* SbAsS3 (Pmn21): PBE+D3(BJ) cell volume per atom 22.3 A^3/atom
* Ba$_{3}$ZrTi$_{2}$O$_{9}$ (P$\bar{3}$m1), neutral oxygen monovacancy (next to 2 Ti), 30-atom supercell, referenced to the pure elements: MACE-MPA-0 (machine-learned potential) formation energy E$_{f}$ 4.95 eV
* rock-salt PbTe (Fm-3m), (001) surface, 16.1 Å film: MACE-MPA-0 (machine-learned potential) surface energy per unit area 0.16 J/m²
* MgHg$_{3}$Te$_{4}$ (I$\bar{4}$2m): PBEsol E$_{form}$ -0.32 eV atom⁻¹
* ZrWN$_{2}$ (P$\bar{6}$m2), (11$\bar{2}$0)-oriented surface, 3.6 Å slab: PBEsol surface energy per unit area 1.52 J/m²
* orthorhombic calcium dichloride (Pnnm), (0 1 0)-oriented surface, 13.0 Å slab: r2SCAN+D3(BJ) ionization potential (IP) 8.14 eV
* Hf3ZrN4 (P4/mmm), B substituting for N (next to 2 Hf and 4 Zr), 1 in 16: r2SCAN unit cell dimension a 3.215 Å, c lattice constant 9.111 Å, doped-site bond distance d$_{avg}$, averaged over the 6 nearest neighbours 2.267 Å, lattice volume change on a per-atom basis 1.249 %
* corundum-type Ti2O3 (R-3c), (0001) surface, 7.0 Å film: revPBE (remark: doubtful: it includes the strain energy of another functional's geometry) surface energy per unit area 1.49 J/m²
* KNaSe (F$\bar{4}$3m): PBE volumetric mass density 2.371 g/cc, average nearest-neighbor distance ⟨d$_{NN}$⟩ 3.178 Å, avg. distance from K to its 4 NNs 3.178 Å, avg. distance from Na to its 4 NNs 3.178 Å
* CdSnF$_{6}$ (R$\bar{3}$), neutral cadmium antisite on the tin site, +1.2% biaxial strain in the (0001) plane, 32-atom supercell: revPBE max. atomic spin moment m$_{s}$ 0.300 μB
* Ti$_{2}$ZnSi (Pmmm), (1 1 0)-oriented surface, 6.7 Å slab: PBE WF 4.25 eV
* TlAs (F-43m), (110) surface, 6.7 Å film: PBEsol (remark: doubtful: it includes the strain energy of another functional's geometry) surface energy per unit area 0.43 J/m²